First-principles data

| Crystal | Symmetry | Theory | Shear modulus [GPa] | Young's modulus [GPa] | Poisson ratio | Density [g/cm³] | Hydrostatic bulk modulus [GPa] | Universal anisotropy index |
|---|---|---|---|---|---|---|---|---|
| Ti5Nb2Mo2 | C2/m, no. 12 | r2SCAN | 45.6 | 124 | 0.36 | 6.77 | 145 | 1.2 |
| CaLa6Mg | C2/m | r2SCAN | 13.6 | 33.6 | 0.23 | 5.11 | 20.9 | 1.4 |
| ZrCu6Zn6 | Immm, no. 71 | r2SCAN | 47.8 | 128 | 0.34 | 8.23 | 129 | 0.48 |
| AgPd(CO3)2 | P-1, no. 2 | r2SCAN | 26.7 | 72.4 | 0.36 | 4.93 | 74.5 | 1.7 |
| ordered Mg0.5Zn0.5Ag | I-4m2, no. 119 | r2SCAN | 26.8 | 72.9 | 0.36 | 7.62 | 85.9 | 10 |
| Zr6ZnC4 | Cmcm, no. 63 | r2SCAN | 114 | 280 | 0.23 | 6.56 | 172 | 0.11 |
| Sc5Bi3 | Pnma, no. 62 | r2SCAN | 36.0 | 91.9 | 0.28 | 7.16 | 68.5 | 0.02 |
| La2Pd3P4 | P-4m2, no. 115 | r2SCAN | 57.3 | 148 | 0.29 | 7.01 | 117 | 0.13 |